Ga vacancy point defect near the junction of GaN(0001) and Al0.25Ga0.75N lattice-coherent with it in the plane, distance 1.6 Å into the Al0.25Ga0.75N from interface 1, Ga-face GaN(0001) against Al0.25Ga0.75N, site coordinated by 4 N by HSE06 (remark: one site in one model; a metastable level; the defect moves or rebonds away from this site; this method missed its lab check) → thermodynamic charge transition level ε(+3/+2) referenced to the GaN valence band maximum 1.00 eV, (+3/+2) charge transition level below the CBM of GaN 2.21 eV, thermodynamic charge transition level ε(+3/+2) referenced to the Al0.25Ga0.75N valence band maximum 1.20 eV, (+3/+2) charge transition level below the CBM of Al0.25Ga0.75N 2.51 eV
H:Si0.5Ge0.5(100)-2×1 (two H per dimer, one on each atom), reaction Si-H* + Ti(NMe2)4 → Si-Ti(NMe2)3* + HNMe2 (ligand exchange on a hydrogen-ended surface), surface supercell of 1.22 nm² by r2SCAN+rVV10 (remark: one random arrangement of the alloy) → ZPE contribution to the adsorption energy of the precursor state before reaction 0.01 eV, ZPE contribution to the overall reaction energy, with reactants and products both at infinite separation 0.11 eV
a-InZnO (In:Zn = 5:1), In atom (bonded to 5 O and 1 H; to 6 O without the defect; 1.97 Å from the defect) at an O vacancy holding one H (charge -1; as H on metal; the missing O was bonded to 4 In; nearest metals In at 2.0 Å, In at 2.2 Å, In at 2.3 Å, In at 2.4 Å and Zn at 3.3 Å) by r²SCAN (remark: not checked against measurements; a learned potential made the glass; it may ionize in a larger cell; metals trap two of the electrons, and in HSE06 such forms are almost never as stable as charge +1; without the cell's charged background, about 0.2 eV higher per unit of positive charge; with the core hole its sign may differ) → initial-state In 1s core-level shift (CLS) from the mean In binding energy in the defect-free film -0.06 eV, initial-state In 1s core-level binding energy shift relative to the same atom in the defect-free structure 0.08 eV
the gas-phase reaction Lu(OMe)3 → LuH(OMe)2 + HCHO by PBE0-D3(BJ) (remark: not checked against measurements; the saddle lies below the separated products) → entropy of activation at 298 K and 1 bar (one step) 1 J/(mol K)